Q: What does r2SCAN give for Co2NiPt in Ama2?
A: The atomic volume is 12 Å³ per atom.

Q: What does r2SCAN+rVV10 give for Zn3CoTe5 in P21/c?
A: The atomic volume is 27 Å³ per atom.

Task: estimate the r2SCAN result for Hf3Ta2Ga2Si in Cmcm.
Answer: atomic volume 18 Å³ per atom

Q: What does r2SCAN give for Cs4Ag2VPS8 in P1?
A: The atomic volume is 32 Å³ per atom.

Q: What does r2SCAN+rVV10 give for Mg2O(CN2) in R-3m?
A: The atomic volume is 10 Å³ per atom.

Q: What does r2SCAN+U give for FrFe2Cl7 in C2/c?
A: The atomic volume is 30 Å³ per atom.

Task: estimate the r2SCAN+rVV10 result for MgPd5P4 in Pnnm.
Answer: atomic volume 16 Å³ per atom

Task: estimate the r2SCAN result for NaAgXeO2 in I41/amd.
Answer: atomic volume 25 Å³ per atom

Q: What does r2SCAN give for NiMnTi2N4 in Cmmm?
A: The atomic volume is 9 Å³ per atom.

Q: What does r2SCAN give for Y2UFe6Ru3B6 in R-3m?
A: The atomic volume is 12 Å³ per atom.

Task: estimate the r2SCAN result for TiTaN3 in C2/m.
Answer: atomic volume 13 Å³ per atom

Q: What does r2SCAN give for Cd3Fe5Ga4S16 in P1?
A: The atomic volume is 22 Å³ per atom.